r2SCAN+rVV10 gives the reaction Si-H + H2 → Si-H + H2 of one molecule with one Si-H bond in hydrogenated amorphous silicon (a-Si:H) containing 10% hydrogen (H12Si108 supercell) (at one 1.49 Å bond picked for a low transition state, with the attacked Si bonded to 2 H and 2 Si, and the leaving H to 1 Si) (remark: a learned potential made the glass; some cells of the glass have a lower form; an exchange, so it measures only a rearrangement of the glass) a zero-point contribution to the reaction energy (referenced to the isolated molecule and the empty glass, by-product in the gas phase) of 0.00 eV.